Computed values

Formula & Symmetry & Case & Functional & Remark & Result \\
\hline
amorphous ternary oxide containing indium and zinc in a mole ratio of 1 to 3 & - & Zn atom (bonded to 5 O; 3.86 Å from the defect) at an O vacancy with one H 2.5 Å away (charge -1; as H on metal; the missing O was bonded to 1 In and 3 Zn; the metals nearest to the vacant site are Zn at 1.5 Å, Zn at 1.7 Å, In at 2.1 Å, Zn at 2.1 Å and Zn at 3.1 Å) & HSE06 on r²SCAN geometries & such values missed their lab check; a learned potential made the glass; it may ionize in a larger cell; metals trap two of the electrons, and in HSE06 such forms are almost never as stable as charge +1; the sign means little, as η is near 1 & ⁶⁷Zn quadrupole coupling constant (C_Q) 12.2 MHz \\
hydroxylated cubic bixbyite In2O3(111) (3.4 bridging OH/nm²) & - & W atom (in F5W; bonded to 5 F, and to O of the surface) of the adsorbed product of the step O-H* + WF6 → O-WF5* + HF, coverage 0.56 per nm² & r²SCAN on r²SCAN+rVV10 geometries & the product may have lower forms & atoms-in-molecules (AIM) charge on W in the ground state 3.30 e \\
orthorhombic Ni2Si & Pnma, #62 & Br_i, most stable site, Br takes a site of Si and pushes that atom out, Br next to 9 Ni and 1 Si, host Si/Ni displaced off the lattice sites, Br taken from HBr with release of H2 & r2SCAN meta-GGA & not checked against measurements; the whole cell distorts with the interstitial, so it may depend much on the cell's size; the small cell strains the interstitial, raising its energy & solution energy E_sol excluding zero-point energy 8.10 eV; dissolution energy including zero-point vibrational energy 8.10 eV \\
protonolysis reaction RuCl4(g) + N2H4(g) → Ru(NH2NH)Cl3(g) + HCl(g) & - & - & ωB97M-V//ωB97X-D3(BJ) & - & Eckart transmission coefficient κ at 100 °C (highest TS, triplet pathway) 1; Eckart transmission coefficient κ at 200 °C (highest TS, triplet pathway) 1; Eckart transmission coefficient κ at 300 °C (highest TS, triplet pathway) 1; Eckart transmission coefficient κ at 400 °C (highest TS, triplet pathway) 1 \\